Calculated properties

With r²SCAN, we obtain for Ti3NbSi2 (Fmm2) a mean atomic volume of 16 Å³/atom. With PET-OMAD-S (machine-learned potential), we obtain for TlPbBr3 (Pnma) a formation energy of -1.0 eV per atom. Calculations on UNi4Al (F-43m) (+3% biaxial strain in the (001) plane, other dimensions held) with MACE-MPA-0 (machine-learned potential) yield a lowest ω_opt(Γ) (< 0 if imaginary) of 42.24 cm^-1. With MACE-MPA-0 (machine-learned potential), we obtain for Ge2ZrSnO6 (P4/mmm) a formation energy of -1.6 eV per atom.